{"compound": "amorphous oxide of Ga and Zn in the atomic ratio 1:2", "system": "Zn atom (bonded to 4 O at 1.97 to 2.14 Å), defect-free quenched configuration #6", "method": "LAK on r2SCAN geometries", "remark": "such values missed their lab check; a learned potential made the glass", "electric quadrupole interaction constant C_Q(⁶⁷Zn) [MHz]": 24.2}
{"compound": "Mo on Pt(111)-supported pseudomorphic bilayer Ru (one adatom)", "method": "DFT-PBEsol", "remark": "not checked against measurements; the added element's arrangement is assumed", "surface migration energy by the hopping mechanism, easiest direction [eV]": 0.639}
{"compound": "c-boron nitride", "system": "Ni replacing B (NiB), μ_tot(q = +1) = 2 μB, μ_tot(q = 0) = 3 μB", "method": "HISS", "remark": "such barriers missed their lab check, and real ones can be far lower", "hole capture barrier E_b (classical, CCD, initial charge state q = 0) [eV]": 0.01, "hole capture barrier from Marcus theory (initial charge state 0) [eV]": 0.01}
{"compound": "NiCl2(10-14) with an extra NiCl2 formula unit", "system": "reaction Ni(NMe2)* + Cl* → NiCl(NMe2)(g) at the added Ni atom (originally bonded to 4 Cl), lateral cell area of 1.44 nm²", "method": "r2SCAN+rVV10", "remark": "not checked against measurements", "desorption energy (E_des) of the etch product [eV]": 1.92}
{"compound": "amorphous oxide of Ga and Zn in the atomic ratio 5:1", "system": "Ga atom (bonded to 5 O at 1.83 to 2.05 Å) (the lower in coupling of 2 such), defect-free quenched configuration #8", "method": "r2SCAN with semicore states", "remark": "such values missed their lab check; a learned potential made the glass", "⁷¹Ga quadrupole coupling constant (C_Q) [MHz]": -20.9}
{"compound": "vitreous GeSe", "system": "reaction Ge-Se + HF → Ge-F + H-Se of one molecule with one Ge-Se bond, at a typical bond of length 2.37 Å, where the Ge under attack has 2 Se and 2 Ge neighbors and the departing Se has 2 Ge, at 107° to the bond", "method": "PBE0-D3(BJ) on r2SCAN+rVV10 geometries", "remark": "not checked against measurements; a learned potential made the glass; other bonds change too", "pre-reactive complex energy relative to the separated reactants (free molecule and empty glass) [eV]": 0.27}
{"compound": "clausthalite (lead monoselenide)", "system": "F replacing Se (FSe)", "method": "DD-RSH-CAM + a hydrogenic model with r2SCAN's band mass", "remark": "spin-orbit coupling matters here, and is left out; this method missed its lab check", "(0/1+) thermodynamic transition level above the valence band edge [eV]": 0.54, "(0/1+) thermodynamic transition level below the conduction band edge [eV]": 0.00}
{"compound": "breaking of the Si–O bond in the SiO2 model compound SiF3-OSi(OH)3 by the HO2⁻ ion (its O–O bond remaining unbroken) under aqueous conditions", "system": "explicit solvation by 3 further H2O, 1 mol dm⁻³ etchant, by an associative mechanism", "method": "ωB97M-V/SMD//B3LYP-D4", "remark": "this method missed its lab check", "overall free-energy barrier ΔG‡ (25 °C, largest climb from the reactants or any earlier minimum) [kJ mol⁻¹]": 45.2, "log10(k_Eyring/s⁻¹) per bond at 25 °C with 1 mol/L etchant": 4.9}
{"compound": "reaction Al(N(CH3)2)(hfac)* → Al(N(CH3)2)* + hfac* on Al/Cu-terminated η2-CuAl(001) (axes b < c < a)", "system": "hfac: hexafluoroacetylacetonate", "method": "optB88-vdW//rev-vdW-DF2", "remark": "the same calculation in rev-vdW-DF2 missed its lab check; the barrier may be too low, as DFT didn't follow the whole path", "forward barrier E_a,fwd, referenced to the adsorbed reactant [eV]": 1.38}
{"compound": "vitreous Al3O3N", "system": "reaction Al-O + HCl → Al-Cl + H-O of one molecule with one Al-O bond, at one 1.76 Å bond picked as typical, with the attacked Al bonded to 2 O and 2 N, and the leaving O to 3 Al at angles of 93° and 137° to the bond, with the molecule beside it, before it reacts", "method": "r2SCAN+rVV10", "remark": "a learned potential made the glass", "Bader effective charge of the Al being attacked [e]": 2.44, "Bader charge q(O) of the leaving atom [e]": -1.67, "net Bader charge on the reacting molecule's Cl [e]": -0.39, "Bader charge on the transferred H atom [e]": 0.28}
{"compound": "gallium monoarsenide (GaAs)", "system": "N replacing As paired with an As vacancy (NAs–VAs), net magnetization 1 μB (q = 0), 0 μB (q = -1), metastable geometry for q = 0", "method": "DD-r2SCAN", "remark": "one charge is never the lowest (negative U); such values missed their lab check", "vertical luminescence energy for conduction-band electron capture, initial defect charge 0 [eV]": 0.06, "vertical excitation energy from the VBM to the defect level, initial charge state 0 [eV]": 1.29}
{"compound": "near-interface Zn_Si in an a-SiO2/a-InGaZnO4 stack", "system": "z = 1.0 Å into a-SiO2 (z = 0 at interface 1), bonding neighbors: 4 O", "method": "DFT-HSE06", "remark": "one site in one model", "net spin moment, q = +2 [Bohr magnetons]": 2, "nearest-neighbour distance of the Zn atom (Zn–O), q = +2 [angstrom]": 1.779, "IAO charge of the Zn atom, charge state +2 [e]": 1.50, "highest Hirshfeld atomic spin density, on O, q = +2 [Bohr magnetons]": 0.98}
{"compound": "α-cristobalite SiO2(101) with a single-silanol density of 4.9 nm⁻²", "system": "reaction O-SiH2(NHtBu)* + HCOOH → O-SiH2(O2CH)* + tBuNH2 (co-reactant's ligand exchange; following O-H* + SiH2(NHtBu)2 → O-SiH2(NHtBu)* + tBuNH2; the grafted Si is bonded to one O of the surface), periodic cell with a 1.63 nm² cross section", "method": "r2SCAN+rVV10", "remark": "the saddle covers only a later part of the step", "out-of-plane dipole moment change per cell from the starting surface to the transition state (outward positive) [e Å]": 0.20}
{"compound": "lone niobium adatom on suspended monolayer 1H-MoTe2 with a molybdenum monovacancy", "method": "HSE06+rVV10 on r2SCAN+rVV10 geometries", "remark": "not checked against measurements; leaving the opening costs more", "barrier to cross the sheet from its most stable binding site [eV]": 7.25}
{"compound": "H loss from adsorbed Si3H8 to give SiH3SiH2SiH2* and H* on the Co/Si termination of CoSi(100) in the presence of preadsorbed Si (13.7 atoms nm⁻²)", "system": "simulation cell of 1.17 nm² in the surface plane", "method": "r2SCAN+rVV10//rev-vdW-DF2", "remark": "the same calculation in rev-vdW-DF2 missed its lab check on clean surfaces' barriers; the slab's lower magnetic state isn't used; it binds differently on the clean surface; the clean surface's value is doubtful", "transition-state energy relative to that on the clean surface, both referenced to the gas phase [eV]": 3.80}
{"compound": "reaction MoH2(cyclo[C(CH2CH2)CHCHCHCH])(EtCp)* → MoH2(EtCp)* + cyclo[C(CH2CH2)CHCHCHCH]* on Mo(110)", "method": "harmonic transition-state theory on r2SCAN+rVV10//rev-vdW-DF2", "remark": "the same calculation in rev-vdW-DF2 missed its lab check on barriers; an adsorbate's ring lies on the surface, and has nearly left its metal", "lg(k_fwd/s⁻¹) at 200 °C": 10.4, "lg(k_fwd/s⁻¹) at 300 °C": 10.9, "lg(k_fwd/s⁻¹) at 400 °C": 11.2}
{"compound": "amorphous mixed oxide of indium, gallium and zinc in the atomic proportions 1:4:1", "system": "Ga atom (bonded to 5 O; 3.64 Å from the defect) (the lower in shift of 2 such) at interstitial H (charge +1; as a hydroxyl; nearest metals Ga at 2.4 Å, Ga at 2.4 Å, Ga at 2.8 Å, Zn at 2.9 Å and Ga at 3.0 Å)", "method": "DFT-r2SCAN", "remark": "not checked against measurements; a learned potential made the glass; without the cell's charged background, about 0.2 eV higher per unit of positive charge; with the core hole its sign may differ", "initial-state Ga 1s core-level shift (CLS) from the mean Ga binding energy in the defect-free film [eV]": -0.50, "initial-state Ga 1s core-level shift (CLS) from the same atom's binding energy in the pristine structure [eV]": -0.07}
{"compound": "slab model of the tetragonal HfO2 (112) surface (P42/nmc, free-standing, 8 cation layers)", "system": "indices w.r.t. 3.6×3.6×5.2 Å cell, O swapped for 2 F on both sides, 1× per side per 36 Å²", "method": "HSE06 on r2SCAN+rVV10 geometries", "remark": "not checked against measurements; the bare film is only metastable; it may have no barrier to the lower form; only metastable", "energy of the exchange reaction between the bare film and HF, evolving H2O, per O replaced by 2 F (negative if exothermic) [eV]": -3.409, "Δ(E_vac − E_VBM) relative to the bare film (bulk VBM, mean of the two faces) [eV]": 3.02}
{"compound": "Re migration in bulk Ir", "method": "DFT-r2SCAN", "remark": "this method missed its lab check; not relaxed in its magnetic state", "energy barrier for migration of the pair formed by Re on an Ir site and an Ir vacancy [eV]": 3.38}
{"compound": "gaseous HfMeF", "system": "name: fluoro(methyl)hafnium", "method": "binary-encounter-Bethe (BEB) theory on G0W0 levels//ωB97X-D3(BJ)", "remark": "not checked against measurements; the spin-orbit correction may lower a closed shell slightly too much", "total EI cross section (8 eV) [Å²]": 0.437, "total EI cross section (10 eV) [Å²]": 1.27, "total EI cross section (12 eV) [Å²]": 2.11, "total EI cross section (15 eV) [Å²]": 3.29, "total EI cross section (20 eV) [Å²]": 5.44, "total EI cross section (30 eV) [Å²]": 8.03}
{"compound": "clean nickel (111) surface", "system": "reaction SiMe3(NMe2) → SiMe3* + NMe2* (dissociative adsorption), 0.83 nm² slab cell", "method": "r2SCAN+rVV10", "remark": "other bonds change too; the saddle covers only part of the step; the saddle may be that of another motion", "transition-state interatomic distance of the Si–N bond broken in the reaction [angstrom]": 1.85, "lower bound on ν‡ (imaginary mode, absolute value) [cm⁻¹]": 194}
{"compound": "amorphous Ga-Zn oxide (Ga:Zn = 1:1)", "system": "O atom (bonded to 2 Ga and 1 Zn; 3.18 Å from the defect) at an O vacancy (charge +2; the missing O was bonded to 3 Ga; nearest metals Ga at 1.8 Å, Ga at 1.8 Å, Ga at 2.3 Å, Zn at 3.3 Å and Zn at 3.4 Å)", "method": "LAK on r2SCAN geometries", "remark": "such values missed their lab check; a learned potential made the glass; includes a lasting rearrangement of the glass", "¹⁷O QCC (C_Q) [MHz]": 4.84}
{"compound": "tetragonal hafnium(IV) silicate (HfSiO4)", "space_group": "I41/amd, #141", "system": "W replacing Hf (WHf), best-case growth conditions for incorporation, μ_W = -0.04 eV and μ_Hf = -5.38 eV with the elemental standard states as zero", "method": "r2SCAN with HSE06 band edges", "remark": "not checked against measurements", "ΔE_f(q = +2) with the Fermi energy at the VBM [eV]": -4.59, "ΔE_f(q = +1) with the Fermi energy at the VBM [eV]": -1.93, "ΔE_f(q = 0) with the Fermi energy at the VBM [eV]": 2.04, "ΔE_f(q = -1) with the Fermi energy at the VBM [eV]": 7.37, "ΔE_f(q = -2) with the Fermi energy at the VBM [eV]": 13.98, "ΔE_f(q = -3) with the Fermi energy at the VBM [eV]": 20.74}
{"compound": "wurtzite GaN", "space_group": "P63mc", "system": "Ca on Ga's site next to interstitial F, charge -2, Cs symmetry, local vibrational mode: the 2nd highest of 8 found about its light atoms, mostly of atoms other than the defect's F", "method": "PBEsol at r2SCAN's lattice", "remark": "further local modes may be missing", "ν_harm [cm⁻¹]": 770}
{"compound": "NH2/NH-terminated β-Si3N4(0001) (6.0 and 6.0 nm⁻², respectively)", "system": "etch step (*N)SiF3 + HCl(g) + H2O(g) → *NH + H2O(g) + SiClF3(g) (HCl breaking the last Si-N back bond, with H2O as the proton's relay; once the site has reacted with 2 HF; the site also has a dative bond), lateral cell area of 1.50 nm²", "method": "ωB97M-V//r2SCAN+rVV10", "remark": "not checked against measurements; other bonds change too; the reference surface relaxed to a lower form", "ΔE (separated reactants → separated products) [eV]": 0.06}
{"compound": "anatase titanium(IV) oxide", "space_group": "I41/amd, #141", "system": "Mg replacing Ti (MgTi), μ_tot(q = +1) = 1 μB, μ_tot(q = 0) = 0 μB", "method": "HISS", "remark": "the same atoms are lower as another defect; the host also self-traps holes; such values missed their lab check", "vertical excitation energy from the VBM to the defect level, initial charge state +1 [eV]": 3.18}
{"compound": "single Zr atom on freestanding 1H-MoTe2 monolayer with one Te vacancy in the top Te layer", "method": "RPBE on r2SCAN+rVV10 geometries", "remark": "the same calculation in r2SCAN+rVV10 missed its lab check", "E_ads at the most favorable site, referenced to the isolated atom, positive for binding [eV]": 6.20, "E_TS − E_free atom for penetration through the sheet [eV]": -1.80, "ΔE_min (ref. adatom on pristine sheet) [eV]": -4.42, "transition-state energy for passing through the sheet, relative to an adatom on the pristine sheet [eV]": -0.03}
{"compound": "MgZn7Se8", "space_group": "F-43m", "system": "interstitial Mo, an ordered alloy, with the pure elements as reservoirs", "method": "r2SCAN with HSE06 band edges", "remark": "a lower state may be missing; not checked against measurements", "defect formation enthalpy with the Fermi energy at midgap [eV]": 3.75, "most stable charge state with the Fermi level at midgap [e]": 2}
{"compound": "a Ge dangling bond (backed by two Si and one Ge) near the interface of SiO2 on relaxed Si0.75Ge0.25(001)", "system": "1.4 Å into the Si0.75Ge0.25 from interface 1, total charge 0, reaction: Ge• + H2O → Ge-OH + H", "method": "r2SCAN+rVV10", "remark": "one path at one site in one model; the released atom ends up bonded, not free; more than one step, with one saddle converged; the products have a lower arrangement; not checked against measurements", "E_TS − E_FS [eV]": 0.84}
{"compound": "amorphous oxide of In and Ga in the atomic ratio 2:1", "system": "Ga atom (neighbours O at 1.84, 1.86, 1.96 and 2.03 Å; H at 1.75 Å; nearest metal In at 2.97 Å; 1.75 Å from the defect) at an O vacancy holding one H (charge +1; as H on metal; the missing O was bonded to 2 In and 2 Ga; nearest metals Ga at 2.0 Å, In at 2.0 Å, In at 2.2 Å, Ga at 2.5 Å and Ga at 3.7 Å)", "method": "DFT-r2SCAN", "remark": "not checked against measurements; a learned potential made the glass; without the cell's charged background, about 0.2 eV higher per unit of positive charge; with the core hole its sign may differ", "initial-state Ga 1s core-level shift (CLS) from the mean Ga binding energy in the defect-free film [eV]": 0.06, "initial-state Ga 1s core-level shift (CLS) from the same atom's binding energy in the pristine structure [eV]": 0.27}
{"compound": "orthorhombic titanium monosilicide (TiSi)", "space_group": "Pnma, #62", "system": "vacancy-mediated La diffusion, on the Si site, paired with a V_Si, axes b < c < a", "method": "DFT-r2SCAN", "remark": "not checked against measurements; the host rearranges differently round the pair and the lone vacancy; in the lowest pair an atom of Ti has filled the Si vacancy and left its own site empty", "vacancy–solute binding energy, positive for attraction [eV]": 2.26}
{"compound": "SiH2Cl2(ads) → SiH2Cl(ads) + Cl(ads) on Si-terminated IrSi(011), axes b < a < c, at an Si precoverage of 7.6 nm⁻²", "system": "simulation cell of 1.57 nm² in the surface plane", "method": "harmonic transition-state theory on optB88-vdW//rev-vdW-DF2", "remark": "the same calculation in rev-vdW-DF2 missed its lab check on clean surfaces' barriers", "lg(k_fwd/s⁻¹) at 200 °C": 6.6, "lg(k_fwd/s⁻¹) at 300 °C": 7.5, "lg(k_fwd/s⁻¹) at 400 °C": 8.1, "reactive sticking coefficient at 300 °C (log10)": -4.1}